DFT results

## Hf2SnS4Se2 (P3m1), +1.5% biaxial strain in the (0001) plane, other dimensions held
r²SCAN+D3(BJ) results
photon energy at which the absorption coefficient reaches 10 μm⁻¹: 2.200 eV
R at 589 nm: 32.54 %
n at 589 nm: 3.626
imaginary refractive index (589 nm): 0.317
n at 193 nm: 2.443
imaginary refractive index (193 nm): 1.863

## orthorhombic lead(II) sulfide (PbS) (Cmcm), under 2 GPa
r²SCAN+rVV10 results
photon energy at which the absorption coefficient reaches 10 μm⁻¹: 1.986 eV
R at 589 nm: 43.49 %
n at 589 nm: 4.760
n at 193 nm: 1.239
imaginary refractive index (193 nm): 2.053
lab value: PbS (rock salt, Fm-3m) at ambient pressure: refractive index = 4.1 (300 K)

## cubic Rb2InBiBr6 (Fm-3m)
GW (G0W0 from r²SCAN) results
photon energy at which the absorption coefficient reaches 10 μm⁻¹: 2.375 eV
R at 589 nm: 20.35 %
n at 589 nm: 2.590
imaginary refractive index (589 nm): 0.343
n at 193 nm: 1.472
imaginary refractive index (193 nm): 0.874

## HgSb2SeSCl2 (Cm)
DFT (r2SCAN) results
photon energy at which the absorption coefficient reaches 10 μm⁻¹: 1.992 eV
R at 589 nm: 32.23 %
n at 589 nm: 3.481
imaginary refractive index (589 nm): 0.682
n at 193 nm: 1.104
imaginary refractive index (193 nm): 1.850

## Cu2HfSSe2 (C2/m)
DFT (PBEsol) results
photon energy at which the absorption coefficient reaches 10 μm⁻¹: 1.623 eV
R at 589 nm: 38.94 %
n at 589 nm: 3.916
imaginary refractive index (589 nm): 1.220
n at 193 nm: 2.101
imaginary refractive index (193 nm): 1.838

## Mg2SiO4 (C2/m)
CAM-B3LYP results
photon energy at which the absorption coefficient reaches 10 μm⁻¹: 10.51 eV
R at 589 nm: 4.922 %
n at 589 nm: 1.570
imaginary refractive index (589 nm): 0.000
n at 193 nm: 1.639
imaginary refractive index (193 nm): 0.000
lab value: Mg2SiO4 (forsterite, Pnma): refractive index = 1.63 (at 589 nm, anisotropic crystal)

## AgAl3In2Se8 (P-4)
GW (G0W0 from HSE06) results
photon energy at which the absorption coefficient reaches 10 μm⁻¹: 3.817 eV
R at 589 nm: 18.50 %
n at 589 nm: 2.510
imaginary refractive index (589 nm): 0.000
n at 193 nm: 2.587
imaginary refractive index (193 nm): 1.572

## monoclinic MgZnGeO4 (Cm)
DFT (PBEsol) results
photon energy at which the absorption coefficient reaches 10 μm⁻¹: 3.880 eV
R at 589 nm: 12.60 %
n at 589 nm: 2.099
imaginary refractive index (589 nm): 0.059
n at 193 nm: 2.248
imaginary refractive index (193 nm): 0.568

## AgCuMgSiSe4 (I-4)
optPBE-vdW results
photon energy at which the absorption coefficient reaches 10 μm⁻¹: 1.879 eV
R at 589 nm: 27.13 %
n at 589 nm: 3.027
imaginary refractive index (589 nm): 0.631
n at 193 nm: 2.157
imaginary refractive index (193 nm): 2.025

## monoclinic In2AlPAs2 (Pm)
r²SCAN-L results
photon energy at which the absorption coefficient reaches 10 μm⁻¹: 2.158 eV
R at 589 nm: 35.47 %
n at 589 nm: 3.900
imaginary refractive index (589 nm): 0.406
n at 193 nm: 1.119
imaginary refractive index (193 nm): 2.486

## ScGaN2 (P-3m1), on the lattice of InGaN2
DFT (r2SCAN) results
photon energy at which the absorption coefficient reaches 10 μm⁻¹: 2.383 eV
R at 589 nm: 29.37 %
n at 589 nm: 3.343
imaginary refractive index (589 nm): 0.266
n at 193 nm: 2.600
imaginary refractive index (193 nm): 2.019

## tetragonal LaScOS2 (P4/nmm)
DFT (r2SCAN) results
photon energy at which the absorption coefficient reaches 10 μm⁻¹: 2.709 eV
R at 589 nm: 23.55 %
n at 589 nm: 2.885
imaginary refractive index (589 nm): 0.034
n at 193 nm: 2.235
imaginary refractive index (193 nm): 1.353

## trigonal InAl5SbAs5 (P3m1)
LAK results
photon energy at which the absorption coefficient reaches 10 μm⁻¹: 2.973 eV
R at 589 nm: 28.80 %
n at 589 nm: 3.315
imaginary refractive index (589 nm): 0.066
n at 193 nm: 1.358
imaginary refractive index (193 nm): 2.642

## rhombohedral KTlCa2Br6 (R3), lattice parameters set to KTlPb2Br6 values
DFT (r2SCAN) results
photon energy at which the absorption coefficient reaches 10 μm⁻¹: 4.995 eV
R at 589 nm: 8.387 %
n at 589 nm: 1.815
imaginary refractive index (589 nm): 0.000
n at 193 nm: 1.857
imaginary refractive index (193 nm): 1.155

## tetragonal Cu2MoSe4 (I-42m), [100], [001] shear strain component = +3.6%
r²SCAN+rVV10 results
photon energy at which the absorption coefficient reaches 10 μm⁻¹: 1.626 eV
R at 589 nm: 34.52 %
n at 589 nm: 3.341
imaginary refractive index (589 nm): 1.251
n at 193 nm: 1.615
imaginary refractive index (193 nm): 1.000

## monoclinic Ca2ZrPbO6 (P21/c)
hybrid DFT (HSE06) results
photon energy at which the absorption coefficient reaches 10 μm⁻¹: 4.418 eV
R at 589 nm: 12.49 %
n at 589 nm: 2.093
imaginary refractive index (589 nm): 0.000
n at 193 nm: 2.254
imaginary refractive index (193 nm): 0.170

## AuSbS2 (Pnma)
rev-vdW-DF2 results
photon energy at which the absorption coefficient reaches 10 μm⁻¹: 1.340 eV
R at 589 nm: 45.95 %
n at 589 nm: 4.104
imaginary refractive index (589 nm): 2.079
n at 193 nm: 1.694
imaginary refractive index (193 nm): 1.838

## trigonal Zr2HfS2Se4 (P3m1), (0001)-plane biaxial strain: +1.5%, cell clamped out of plane
hybrid DFT (HSE06) results
photon energy at which the absorption coefficient reaches 10 μm⁻¹: 2.152 eV
R at 589 nm: 35.63 %
n at 589 nm: 3.920
imaginary refractive index (589 nm): 0.390
n at 193 nm: 2.309
imaginary refractive index (193 nm): 1.945

## MgZn5S6 (C222)
mTASK results
photon energy at which the absorption coefficient reaches 10 μm⁻¹: 5.475 eV
R at 589 nm: 12.74 %
n at 589 nm: 2.110
imaginary refractive index (589 nm): 0.000
n at 193 nm: 2.750
imaginary refractive index (193 nm): 0.760

## cubic RbVBr6 (F-43m)
hybrid DFT (HSE06) results
photon energy at which the absorption coefficient reaches 10 μm⁻¹: 1.803 eV
R at 589 nm: 30.35 %
n at 589 nm: 2.167
imaginary refractive index (589 nm): 1.554
n at 193 nm: 0.993
imaginary refractive index (193 nm): 0.945

## orthorhombic silver antimony sulfide (AgSbS2) (Pnma), under 3 GPa
DFT (r2SCAN) results
photon energy at which the absorption coefficient reaches 10 μm⁻¹: 2.005 eV
R at 589 nm: 39.99 %
n at 589 nm: 4.330
imaginary refractive index (589 nm): 0.675
n at 193 nm: 1.781
imaginary refractive index (193 nm): 1.851

## wurtz-stannite Ag2CdGeS4
DFT (PBEsol) results
photon energy at which the absorption coefficient reaches 10 μm⁻¹: 2.247 eV
R at 589 nm: 26.22 %
n at 589 nm: 3.047
imaginary refractive index (589 nm): 0.378
n at 193 nm: 2.186
imaginary refractive index (193 nm): 1.746

## post-perovskite MgGeO3 (Cmcm), +2% biaxial strain in the (100) plane
hybrid DFT (HSE06) results
photon energy at which the absorption coefficient reaches 10 μm⁻¹: 5.821 eV
R at 589 nm: 9.003 %
n at 589 nm: 1.857
imaginary refractive index (589 nm): 0.000
n at 193 nm: 2.075
imaginary refractive index (193 nm): 0.222
lab value: unstrained MgGeO3 (phase not stated): refractive index = 1.741 (at 589 nm, least principal value)

## t-selenium
r²SCAN+D3(BJ) results
remark: doubtful: it relaxed to a cell whose proportions differ from the given one's by over 8%
photon energy at which the absorption coefficient reaches 10 μm⁻¹: 1.629 eV
R at 589 nm: 34.57 %
n at 589 nm: 3.758
imaginary refractive index (589 nm): 0.581
n at 193 nm: 1.670
imaginary refractive index (193 nm): 1.159
lab value: refractive index = 3 (trigonal, middle principal value)

## monoclinic YInCu2Te4 (P2/m)
TASK results
photon energy at which the absorption coefficient reaches 10 μm⁻¹: 1.812 eV
R at 589 nm: 33.76 %
n at 589 nm: 3.563
imaginary refractive index (589 nm): 0.834
n at 193 nm: 1.873
imaginary refractive index (193 nm): 2.057

## monoclinic Ag2InGaGeO6 (C2)
DFT (PBEsol) results
photon energy at which the absorption coefficient reaches 10 μm⁻¹: 3.504 eV
R at 589 nm: 15.59 %
n at 589 nm: 2.305
imaginary refractive index (589 nm): 0.015
n at 193 nm: 1.709
imaginary refractive index (193 nm): 1.025

## monoclinic CdSnSi2O7 (C2)
v2-sregTM results
photon energy at which the absorption coefficient reaches 10 μm⁻¹: 5.043 eV
R at 589 nm: 8.724 %
n at 589 nm: 1.838
imaginary refractive index (589 nm): 0.000
n at 193 nm: 1.943
imaginary refractive index (193 nm): 0.377

## cubic calcium hydride fluoride (CaHF) (P-43m)
DSH results
photon energy at which the absorption coefficient reaches 10 μm⁻¹: 6.596 eV
R at 589 nm: 4.987 %
n at 589 nm: 1.575
imaginary refractive index (589 nm): 0.000
n at 193 nm: 1.961
imaginary refractive index (193 nm): 0.005

## orthorhombic ordered Mg0.4Cd0.4Zn0.2Se (Imm2)
DFT (r2SCAN) results
photon energy at which the absorption coefficient reaches 10 μm⁻¹: 3.279 eV
R at 589 nm: 20.34 %
n at 589 nm: 2.642
imaginary refractive index (589 nm): 0.053
n at 193 nm: 2.103
imaginary refractive index (193 nm): 1.709

## 6H-silicon carbide, [1-100], [11-20] shear strain component = +0.75%
hybrid DFT (HSE06) results
photon energy at which the absorption coefficient reaches 10 μm⁻¹: 5.688 eV
R at 589 nm: 18.48 %
n at 589 nm: 2.508
imaginary refractive index (589 nm): 0.000
n at 193 nm: 3.633
imaginary refractive index (193 nm): 0.491
lab value: unstrained SiC (6H, P63mc): refractive index = 2.7

## hexagonal neptunium trichloride (NpCl3) (P63/m)
hybrid DFT (HSE06) results
photon energy at which the absorption coefficient reaches 10 μm⁻¹: 3.278 eV
R at 589 nm: 15.70 %
n at 589 nm: 2.313
imaginary refractive index (589 nm): 0.000
n at 193 nm: 2.287
imaginary refractive index (193 nm): 0.327

## γ-tellurium dioxide, -2% axial strain in the [001] direction
DSH+SOC results
photon energy at which the absorption coefficient reaches 10 μm⁻¹: 5.500 eV
R at 589 nm: 12.04 %
n at 589 nm: 2.062
imaginary refractive index (589 nm): 0.000
n at 193 nm: 2.691
imaginary refractive index (193 nm): 0.971
lab value: unstrained TeO2 (phase not stated): refractive index = 2.26 (single crystal, at 630 nm, anomalous Bragg diffraction geometry)